[DFT (PBE)] Ru₂B₃C [Pmn2₁, orthorhombic]: lattice constant a = 2.806 Å, lattice constant b = 8.264 Å, lattice constant c = 4.606 Å, density = 7.667 g/cm³, mean distance to the nearest neighbour = 1.867 Å
[DFT (PBEsol)] ScTaO4 [P-4m2], at 3 GPa: lattice constant a = 3.471 Å, lattice constant c = 5.096 Å, density = 7.841 g/cm³, mean distance to the nearest neighbour = 2.012 Å, shortest distance from Ta to its first shell of neighbours = 1.978 Å, longest distance from Ta to its first shell of neighbours = 1.978 Å